## Zn<sub>4</sub>P<sub>6</sub>N<sub>12</sub>S (I-43m, #217), [111] axis strained uniaxially by -1.5%
PBEsol results
remark: doubtful
hole mass (harmonic mean over directions): 1.900 m_e

## Al<sub>5</sub>B<sub>2</sub>P<sub>2</sub>As<sub>5</sub> (R3m, #160), +3% biaxial strain parallel to (0001), zero out-of-plane strain
SCAN results
hole mass (harmonic mean over directions): 0.262 m_e

## PbCdSe<sub>2</sub> (C2/m, #12)
r2SCAN results
hole mass (harmonic mean over directions): 0.308 m_e

## hexagonal lanthanum(III) oxide, [11-20] axis strained uniaxially by +2%
LAK results
remark: doubtful
hole mass (harmonic mean over directions): 2.147 m_e